According to DFT-HSE06, triclinic Li4Tl2Al2Se5S3 (P1, no. 1) (remark: doubtful: it includes the strain energy of another functional's geometry) has a mixing enthalpy with respect to I-4 Li2TlAlSe4 and I-4 Li2TlAlS4 of 4.382 meV atom⁻¹.